Q: What does r2SCAN meta-GGA give for O substituting for N (site 3 of 7) in Y2Sc3In2N7 (R3m) (1 in 21)?
A: The lattice constant a is 3.309 Å, the lattice constant c is 55.89 Å, the mean distance from the doped site to its 6 nearest neighbours is 2.392 Å and the change in volume per atom is -0.216 %.

Q: What does HSE12s give for the (010) surface of Fe5As (Cmmm) (5.9 Å film) (remark: doubtful: it includes the strain energy of another functional's geometry)?
A: The surface energy is 2.19 J/m2.

Task: estimate the r2SCAN meta-GGA result for the IrPTe(010) surface (Pca2<sub>1</sub>) (film thickness 12.1 Å).
Answer: surface energy 0.83 J/m2

Q: What does HSE06 hybrid DFT give for FeSeO<sub>4</sub> (Pmn2<sub>1</sub>) (remark: not the ground state)?
A: The lattice constant a is 6.113 Å, the lattice constant b is 4.988 Å, the lattice constant c is 4.853 Å, the density is 4.461 g/cm³, the mean distance to the nearest neighbour is 1.708 Å and the shortest distance between two atoms is 1.613 Å.

Task: estimate the HSE06 hybrid DFT result for substitutional gallium on the boron site in FeTa<sub>2</sub>B<sub>2</sub> (P4/mbm) (1/12 substitution).
Answer: substitution energy 2.82 eV

Q: What does optB88-vdW give for the MoNaF<sub>6</sub>(001) surface (Fm-3m) (film thickness 12.5 Å) (remark: doubtful: it includes the strain energy of another functional's geometry)?
A: The surface energy is 0.18 J/m2.

Q: What does PET-OMat-S (machine-learned potential) give for substitutional silicon on the tin site in stannite SnHgCu<sub>2</sub>Se<sub>4</sub> (1/5 substitution)?
A: The substitution energy is 0.04 eV.

Q: What does AM05 give for the ZnCu<sub>6</sub>Au<sub>5</sub>(001) surface (Immm) (film thickness 11.8 Å) (remark: doubtful: it includes the strain energy of another functional's geometry)?
A: The surface energy is 1.62 J/m2.